[rev-vdW-DF2 with HSE06 band edges] CdI2-type HfS2, point defect C_i, chemical potentials referenced to the elemental phases (remark: a lower state may be missing; not checked against measurements): ΔH_f (E_F = E_VBM + E_g/2) = 3.55 eV, equilibrium charge state for a mid-gap Fermi level = 0.00 e
[r²SCAN+rVV10 with HSE06 band edges] 2H-MoS2 in P63/mmc, No. 194, point defect As_i, chemical potentials referenced to the elemental phases (remark: a lower state may be missing; not checked against measurements): ΔH_f (E_F = E_VBM + E_g/2) = 4.43 eV, equilibrium charge state for a mid-gap Fermi level = -1 e
[r²SCAN with HSE06 band edges] rhombohedral perovskite AlLaO3, point defect Sn_La, chemical potentials referenced to the elemental phases (remark: not checked against measurements): ΔH_f (E_F = E_VBM + E_g/2) = 7.36 eV, equilibrium charge state for a mid-gap Fermi level = -1 e
[rev-vdW-DF2 with HSE06 band edges] 4H-CSi in P63mc, No. 186, point defect H_C, 2a site, 4-fold coordinated by Si, average neighbour distance 1.89 Å, with elemental reservoirs (remark: not checked against measurements): ΔH_f (E_F = E_VBM + E_g/2) = 4.13 eV, equilibrium charge state for a mid-gap Fermi level = 1 e